Computed values

| crystal | symmetry | method | shear modulus μ [GPa] | Young's modulus [GPa] |
|---|---|---|---|---|
| Mg4VS5 | I4/m | r2SCAN+rVV10 | 60 | 145 |
| In4WO5 | #87 | r2SCAN+rVV10 | 54 | 137 |
| HfNb5Mo6 | #164 | DFT-PBEsol | 70 | 191 |
| PtSi2As2 | #14 | DFT-r2SCAN | 69 | 173 |
| Hf3Zr2NbN6 | #12 | DFT-r2SCAN | 157 | 396 |
| Sr2PtCuSb2 | #187 | r2SCAN+rVV10 | 32 | 83 |
| W3TeO12 | R-3 | r2SCAN+U | 100 | 203 |
| ZrRu3C | #221 | DFT-r2SCAN | 167 | 417 |